Simulation summary

Task: estimate the r2SCAN+rVV10 result for Pb3NiSr [I4mm] (remark: doubtful: it includes the strain energy of another functional's geometry).
Answer: formation energy per atom -0.30 eV atom⁻¹

Q: What does hybrid DFT (HSE06) give for In6PdCa [P4/mmm] (remark: doubtful: it includes the strain energy of another functional's geometry)?
A: The formation energy per atom is -0.36 eV atom⁻¹.

Task: estimate the DFT (PBEsol) result for GaAlRu4La4 [C2].
Answer: formation energy per atom -0.37 eV atom⁻¹

Q: What does r2SCAN+rVV10 give for trigonal Ga2FeS4 (ferromagnetic)?
A: The formation energy per atom is -0.77 eV atom⁻¹.